DFT results

Within PBEsol, MgTcF6 (R-3) (at 10 GPa) (remark: doubtful: the average over energy may be far from the value at the Fermi level itself, and can even change the other way) is found to have a near-Fermi-level density of states (DOS, window half-width ≈ 0.2 eV) of 1.867 states/eV per atom.